{"compound": "Ba2SrSeO6", "space_group": "Fm-3m", "method": "PBEsol", "minimum optical phonon frequency ω_min at the Γ point (imaginary modes negative) [cm⁻¹]": 29.04}
{"compound": "InAl3P3Sb", "space_group": "Pmm2", "method": "LDA", "cell volume per atom [Å³/atom]": 23.1}
{"compound": "Ti4IrAu", "space_group": "P4/mmm", "method": "PBEsol", "polycrystalline shear modulus in the Voigt-Reuss-Hill approximation [GPa]": 73.22, "E_VRH [GPa]": 191.8, "c11 [GPa]": 276.4, "c12 [GPa]": 106.0, "c13 [GPa]": 143.5, "c33 [GPa]": 187.1}
{"compound": "Pb6GeSn5", "space_group": "P3m1", "method": "PET-MAD-S 1.6 (machine-learned potential)", "bulk modulus B [GPa]": 37}